Simulation summary

compound, space group, functional, result
LiAg(CO₃)₂, P1̄, r²SCAN+D4, E_f -1.26 eV per atom
Na₂Sr₂Ti₄VSi₂O₁₆(PO₄), P1, r²SCAN, static relative permittivity 42.1